DFT results

At the HSE level, Na3AlP2 (Ibam) shows a calculated bandgap energy of 2.21 eV. According to r²SCAN, LiPdSb (P6_3/mmc, #194) has a calculated bandgap energy of 0.00 eV. According to r2SCAN+rVV10, KAg3Te2 (P-1) has a calculated bandgap energy of 0.55 eV. At the HSE level, LiInSi2O6 (C2/c) shows a calculated bandgap energy of 5.69 eV. At the r2SCANh level, KCu2NbS4 (Ama2) shows a calculated bandgap energy of 2.64 eV. At the HSE level, CsKGeS3 (C2/m, #12) shows a calculated bandgap energy of 3.36 eV. According to r2SCAN+rVV10, half-Heusler TiNiSn (F-43m) has a calculated bandgap energy of 0.54 eV. According to DD-r2SCANH with spin-orbit coupling, BaSiO3 (P2_1/c, #14) has a calculated bandgap energy of 8.35 eV.